First-principles data

[r2SCAN+rVV10] vacuum-separated ZrO₂ (011) slab containing 8 cation planes and constructed from the non-centrosymmetric orthorhombic structure (space group Pca2_1), polar axis [001], clean surfaces, cell relaxed in plane, unrelaxed areas, surfaces named by the polarization before relaxation (remark: not checked against measurements; the film left that phase as it relaxed, and what it became depends on the search): spacing between cation layers 1 and 2 (counted from the polarization's positive face) = 1.095 Å, spacing between cation layers 2 and 3 (counted from the polarization's positive face) = 2.612 Å, spacing between cation layers 3 and 4 (counted from the polarization's positive face) = 1.226 Å, spacing between cation layers 4 and 5 (counted from the polarization's positive face) = 2.539 Å, spacing between cation layers 5 and 6 (counted from the polarization's positive face) = 1.226 Å, spacing between cation layers 6 and 7 (counted from the polarization's positive face) = 2.611 Å